First-principles data

cubic perovskite CsCdF3 (Pm-3m)
functional: GW (G₀W₀@PBE)
calculated smallest direct gap: 7.069 eV